First-principles data

- thulium disulfide (TmS₂) [P4/nmm, No. 129]: r²SCAN+rVV10 variation of reflectance R with polarisation at 1064 nm 72 points
- AgCuZnGaS₄ [I-4, No. 82]: r²SCAN+rVV10 variation of reflectance R with polarisation at 1064 nm 51 points